First-principles data

With r2SCAN+rVV10, we obtain for an isolated Co adatom on Al(111) whose top layer contains Bi at a fraction of 1/4 (remark: the adatom is metastable, as it's lower once it enters or rearranges the surface; the adatom is partly embedded, or the surface buckles under it; the added element's arrangement is assumed) an energy change on exchange with a surface atom of -0.657 eV.
With r2SCAN+rVV10, we obtain for a loss peak (mostly the symmetric C-H stretch of CH3 bonded to N) in the infrared difference spectrum (after less before, reacting groups only, field normal to the surface, 20 cm-1 line width) of the step O-Mo(NMe2)3* → O-MoH(NMe2)2* + MeN=CH2 (earlier: Mo(NMe2)4 binds at O-H and loses NMe2 as HNMe2) on low-cristobalite SiO2(101) (single-silanol coverage: 4.9 nm⁻²) (in-plane cell area of 1.6 nm²) (remark: such values missed their lab check in r2SCAN+rVV10; the product may have lower forms) a harmonic wavenumber of 2956 cm-1.
Calculations on F on O's site next to F on O's site in ZrSiO4 [I41/amd] (charge +1, spin 1/2, about C2 symmetry, nucleus: Si with 4 O at 1.61 to 1.63 Å, 3.6 Å from the atom with the most spin, mean of 2 alike) with PBEsol on HSE06 geometries (remark: this charge is never the stable one) yield a net spin on the atom (in its Voronoi cell) of 0.007 electrons.
Calculations on an In atom (bonded to 4 O; to 5 O without the defect; 2.37 Å from the defect) at an O vacancy (charge 0; the missing O was bonded to 2 In and 1 Ga; nearest metals In at 1.6 Å, Ga at 1.7 Å, In at 2.4 Å, Zn at 3.3 Å and In at 3.6 Å) in amorphous InGaZnO_x (In/Ga/Zn molar ratio 5/1/6) with HSE06 on r2SCAN geometries (remark: such values missed their lab check, which had only other elements; a learned potential made the glass; it may ionize in a larger cell) yield a quadrupole coupling C_Q of ¹¹⁵In of -239 MHz.
With r2SCAN+rVV10, we obtain for an O atom (bonded to C, and to Zn of the surface; accepting an H bond from O) of intact adsorbed CO on hydroxylated (0001) slab of wurtzite ZnO (bridging OH: 5.6 nm⁻²) (adsorbed at a surface density of 0.92 × 10¹⁴ per cm²) (remark: the slab has an unscreened polarization field; a bond of the surface opens) a bond length O-C of 1.26 Å, a bond length O-Zn (to the surface) of 2.07 Å, a hydrogen-bond length from H to its acceptor (accepted from O) of 2.06 Å and a height above the adsorbate-free surface's top heavy atom of 0.6 Å.
Calculations on an O atom (neighbours Ga at 1.85 Å (which has 3 O), Zn at 1.93 Å (5 O), In at 2.07 Å (5 O); 2.33 Å from the defect) at an O vacancy (charge 0; the missing O was bonded to 1 In and 2 Ga; nearest metals Ga at 1.1 Å, Ga at 1.7 Å, In at 2.6 Å, In at 3.0 Å and Zn at 3.3 Å) in amorphous InGaZnO_x (In/Ga/Zn molar ratio 2/1/1) (spectral broadening 1 eV, measured ZnO peak used as the energy calibration standard) with r2SCAN with half a core hole (remark: such values missed their lab check; a learned potential made the glass) yield an onset of the O K-edge absorption (where the cross-section reaches 0.25 Mb) of 530.71 eV, a centroid of the O K-edge absorption (over 528 to 548 eV) of 539.05 eV, a peak energy of the O K-edge absorption (1st of 5 peaks) of 531.5 eV, a peak energy of the O K-edge absorption (2nd of 5 peaks) of 534.7 eV, a peak energy of the O K-edge absorption (3rd of 5 peaks) of 536.9 eV and a peak energy of the O K-edge absorption (4th of 5 peaks) of 539.2 eV.
Calculations on an N atom (in H7NSi3; bonded to 3 Si) of reacted trisilylamine (split into H7NSi3 (on N) and 2 × H (on Ga)) on bare GaN(10-10) (coverage 1.01 per nm²) with r2SCAN ΔSCF on r2SCAN+rVV10 geometries (remark: its lab check passed, but had no case like this; other products may be lower) yield a core-level N 1s binding energy (from the vacuum level of the adsorbate-free surface, calibrated to one measured line) of 403.18 eV, a core-level N 1s binding-energy shift (relative to the substrate's own line) of 1.39 eV, an initial-state part of the N 1s shift (relative to the substrate's own line) of 0.37 eV and a final-state (screening) part of the N 1s shift (relative to the substrate's own line) of 1.02 eV.
Calculations on C on O's site with added F near the interface of amorphous SiO2 on amorphous InGaZnO4 (1.7 Å into the amorphous InGaZnO4 from interface 1) with HSE06 hybrid DFT (remark: one site in one model) yield a net spin moment (charge state +2) of 1 μB and a largest Hirshfeld spin of one atom, on C (charge state +2) of 0.45 μB.
With r2SCAN+rVV10, we obtain for the reaction WCl5 → WCl4* + Cl* (dissociative adsorption) on Co(0001) clean surface (A = 0.84 nm² per surface cell) (remark: this method missed its lab check on barriers; its electronic state is in doubt) an activation barrier (from the adsorbed state) of 0.17 eV and a reverse barrier of 0.23 eV.
Calculations on an adlayer of atomic N on Al/Cu-terminated η2-CuAl(001) (axes b < c < a) (1.23 nm² cell) with RPBE//rev-vdW-DF2 (remark: not checked against measurements; the surface itself rearranges; at best metastable in rev-vdW-DF2) yield a mean formation energy per adsorbate (11.4 per nm², against N2(g)) of -0.09 eV and a mean formation energy per adsorbate (12.2 per nm², against N2(g)) of 0.02 eV.
With PBEsol on HSE06 geometries, we obtain for Al-site Na in wurtzite AlN [P6_3mc, No. 186] (charge +1, spin 3/2, about C3v symmetry, nucleus: Al with 4 N at 1.87 to 1.91 Å, 1.91 Å from the atom with the most spin, mean of 3 alike) (remark: the isotropic part lacks core polarization) an isotropic ²⁷Al hyperfine coupling a of -6.27 MHz and an axial ²⁷Al hyperfine coupling b (A∥ = a + 2b) of 0.32 MHz.
Calculations on Zn2SnO4 (P4122) containing 7.7×10²⁰ cm⁻³ substitutional Mo on Zn sites (3.12% site fraction) (neutral dopant in a periodic supercell, site coordinated by 6 O, undoped r2SCAN lattice parameters, without SOC) with r2SCAN meta-GGA (remark: not checked against measurements) yield a Fermi level above the conduction band edge (undoped host with as many electrons in jellium) of 0.969 eV.
Calculations on hexagonal CSi [P6_3mc, No. 186] (6H, uniaxial tensile stress along [10-10]) with GGA-PBEsol yield a true tensile stress (at 15% tensile strain) of 50.1 GPa, a true tensile stress (at 17.5% tensile strain) of 52.2 GPa and a true tensile stress (at 20% tensile strain) of 51.1 GPa.
With DFT-LDA, we obtain for magnesium and hafnium co-doped zinc blende Al0.67Sc0.33N, 4.17 at.% Mg and 4.17 at.% Hf on the cation sublattice (fully relaxed Al28Sc16Hf2Mg2N48 supercell, one special quasi-random structure) (remark: the same calculation in HSE06 missed its lab check) a theoretical band gap (counting any defect levels) of 2.52 eV.
With optB88-vdW//rev-vdW-DF2, we obtain for the reaction Sc(Me-amd)Cp2* → Sc(CH3NC(CH3)NCH2)Cp2* + H* on Al/Sc-terminated Al3Sc(111) precovered with 10.3 Sc per nm² (2.03 nm² cell, Me-amd: N,N'-dimethylacetamidinate) (remark: the same calculation in rev-vdW-DF2 missed its lab check on clean surfaces' barriers; further bonds break past the saddle) an energy of the transition state relative to the gas-phase reactant of -4.07 eV.
With r2SCAN + Landauer transport, we obtain for O at the Σ3(112)[1-10] symmetric tilt GB in fcc Ir (interstitial solute, 5.52×10¹⁴ atoms/cm²) (remark: this method missed its lab check on pure metals' clean boundaries; may not be converged) a specific resistance added to the clean boundary's of 0.114 fΩ m², a specific resistance of 0.688 fΩ m², a mean electron reflection probability of 57.9 % and a Landauer conductance per area of 0.8413 ×10¹⁵ S/m².